When NY8 (P-3m1, no. 164) (no spin) is calculated with r2SCAN, the atomic volume is 29.7 Å³/atom. When ordered InAs0.25P0.75 (Amm2, no. 38) is calculated with r2SCAN+rVV10, the formation energy is -0.35 eV/atom. We ran r2SCAN on TcSb2 (Pnnm) (remark: another defect is cheaper) and found that its lowest energy change on exchanging the positions of two dissimilar atoms is 3.21 eV. When AuCdSb (F-43m, no. 216) is calculated with r2SCAN, the ρ_calc is 9.94 g/cm3, the E_hull (compound itself excluded from the hull) is 11 meV per atom, the cohesive energy E_c is 2.46 eV/atom and the N(E_F) is 0.25 per eV per atom. When the (011) surface of SrCa3Mg4Si8O24 (P2) is calculated with r2SCAN, the semilocal electron affinity χ = E_vac − E_C is 1.73 eV and the semilocal ionisation potential IP = E_vac − E_V is 7.64 eV. When the (010) surface of PbGa2O4 (Ama2) is calculated with r2SCAN, the surface formation energy is 0.92 J/m². When RbS4Tl (P1, no. 1) is calculated with r2SCAN+rVV10, the atomic volume is 28.5 Å³/atom. When Sc4P3Te (R-3m) is calculated with r2SCAN, the formation energy is -1.65 eV/atom. When CoSi2Ta2 (C2/m, no. 12) is calculated with LDA, the rigidity modulus is 121 GPa and the modulus of elasticity is 312 GPa. When AlC2Zr3 MAX phase is calculated with r2SCAN+rVV10, the K_0 is 152 GPa. We ran r2SCAN on CuAu-ordered GaAs0.5P0.5 (P-4m2, no. 115) and found that its total (electronic + ionic) dielectric constant ε_0 for screening of a point charge is 12.3. When Y7Cu3Te12 (P1) is calculated with the study of doping limits (r2SCAN, against HSE06's band edges), the depth of the n-type pinning level below the bottom of the conduction band is 0.71 eV and the VBM-referenced Fermi energy at the hole-doping limit is 0.07 eV. When BiTeTh (P4/nmm, no. 129) is calculated with r2SCAN, the K_0 is 69 GPa. When Cs2SnTe4 (Pnma, no. 62) is calculated with HSE06, the computed band-gap energy is 1.20 eV. When a (11-23)-oriented AlFe4Si3 surface (R3, no. 146) is calculated with r2SCAN, the surface formation energy is 1.97 J/m². We ran r2SCAN+rVV10 on a (010)-oriented beta-tin(II) sulfide surface (Cmcm, no. 63) and found that its ionization potential is 4.33 eV. Measurements on SnS (Pnma) find an ionisation energy of 4.71 eV (single crystal, 300 K, XPS).